[r²SCAN] V2MnFe in #225: ε″ (interband, 0.5 eV) = 40, ε″ (interband, 0.75 eV) = 48, ε″ (interband, 1 eV) = 42, ε″ (interband, 1.25 eV) = 23, ε″ (interband, 1.5 eV) = 18, ε″ (interband, 2 eV) = 19
[r²SCAN] Ba3Bi2CdO9 in #164: ε″ (interband, 0.5 eV) = 1.0, ε″ (interband, 0.75 eV) = 1.2, ε″ (interband, 1 eV) = 1.7, ε″ (interband, 1.25 eV) = 2.0, ε″ (interband, 1.5 eV) = 1.9, ε″ (interband, 2 eV) = 1.8
[r²SCAN] TaVIrPt in #47: ε″ (interband, 0.5 eV) = 58, ε″ (interband, 0.75 eV) = 35, ε″ (interband, 1 eV) = 32, ε″ (interband, 1.25 eV) = 27, ε″ (interband, 1.5 eV) = 28, ε″ (interband, 2 eV) = 26
[r²SCAN] Ba3Ag in #71: ε″ (interband, 3 eV) = 6.2, ε″ (interband, 5 eV) = 2.6
[r²SCAN+rVV10] CaLaSb4 in #65: ε″ (interband, 0.5 eV) = 15, ε″ (interband, 0.75 eV) = 30, ε″ (interband, 1 eV) = 27, ε″ (interband, 1.25 eV) = 12, ε″ (interband, 1.5 eV) = 8.8, ε″ (interband, 2 eV) = 8.2
[r²SCAN] YRh4Sn in #216: ε″ (interband, 3 eV) = 12, ε″ (interband, 5 eV) = 9.4
[r²SCAN] Sc4Pt5In in #123: ε″ (interband, 3 eV) = 5.3, ε″ (interband, 5 eV) = 15
[r²SCAN] Fe2NiSi in I4/mmm: ε″ (interband, 0.5 eV) = 24, ε″ (interband, 0.75 eV) = 30, ε″ (interband, 1 eV) = 29, ε″ (interband, 1.25 eV) = 31, ε″ (interband, 1.5 eV) = 28, ε″ (interband, 2 eV) = 21